Computed values

HfBr4(g) + 3 SiH3CH3(g) → HfSi(s) + 2 SiBr2(g) + 3 H2(g) + 3 CH4(g) | RPBE//rev-vdW-DF2 (remark: this method missed its lab check, putting depositions too far uphill) | electronic reaction energy 2.70 eV | reaction free energy with each gas at 1 bar (200 °C) 0.47 eV | reaction free energy with each gas at 1 bar (300 °C) 0.02 eV | reaction free energy with each gas at 1 bar (400 °C) -0.44 eV
the reaction Ir(CH2CHCH2)(CO)3(g) + 1/4 O2(g) → Ir(s) + CH2CCH2(g) + 3 CO(g) + 1/2 H2O(g) | optB88-vdW//rev-vdW-DF2 (remark: this method missed its lab check, putting depositions too far uphill) | electronic reaction energy 1.96 eV | reaction free energy with each gas at 1 bar (200 °C) -0.52 eV | reaction free energy with each gas at 1 bar (300 °C) -0.98 eV | reaction free energy with each gas at 1 bar (400 °C) -1.44 eV